Calculated properties

[HSE06] Ca2Mg2SiGe [Cm]: crystallographic density D_x = 2.756 g cm⁻³, ⟨d_NN⟩ = 2.862 Å, a = 14.98 Å, lattice parameter b = 8.870 Å, c-axis length = 11.19 Å, conventional unit cell angle β = 132.0 degrees
[r²SCAN] MnFe4Co2Pd intermetallic [P4/mmm]: crystallographic density D_x = 8.409 g cm⁻³, ⟨d_NN⟩ = 2.512 Å, a = 5.834 Å, c-axis length = 5.831 Å
[r²SCAN] Y2CoAuO6 [R-3]: crystallographic density D_x = 7.432 g cm⁻³, ⟨d_NN⟩ = 2.001 Å, a = 5.659 Å, c-axis length = 12.80 Å, mean distance between the gold site and the 6 closest atoms = 2.197 Å
[HSE06] GaCa2BaO4F [I4/mcm]: crystallographic density D_x = 4.977 g cm⁻³, ⟨d_NN⟩ = 2.134 Å, a = 6.656 Å, c-axis length = 11.15 Å, mean distance between the calcium site and the 8 closest atoms = 2.496 Å
[r2SCAN+rVV10] GeSSe [P63mc]: crystallographic density D_x = 4.773 g cm⁻³, ⟨d_NN⟩ = 2.470 Å, a = 3.507 Å, c-axis length = 12.00 Å, mean distance between the germanium site and the 6 closest atoms = 2.483 Å [measured: GeSSe (α): density 4 g/cm³]
[r²SCAN] Ir2PtNi [Cmcm]: crystallographic density D_x = 19.39 g cm⁻³, ⟨d_NN⟩ = 2.620 Å, a = 7.515 Å, lattice parameter b = 7.679 Å, c-axis length = 3.789 Å, shortest Pt nearest-neighbor distance = 2.635 Å
[r²SCAN] Y2Ru2Ga3 intermetallic [C2/m]: crystallographic density D_x = 7.473 g cm⁻³, ⟨d_NN⟩ = 2.637 Å, a = 9.990 Å, lattice parameter b = 4.022 Å, c-axis length = 7.125 Å, conventional unit cell angle β = 113.8 degrees
[PBEsol] chromium disilicide [P4/mmm] (remark: not the ground state): crystallographic density D_x = 4.494 g cm⁻³, ⟨d_NN⟩ = 2.379 Å, a = 2.727 Å, c-axis length = 5.374 Å, mean distance between the chromium site and the 8 closest atoms = 2.453 Å [measured: CrSi2 (P6222): density 5 g/cm³ (300 K)]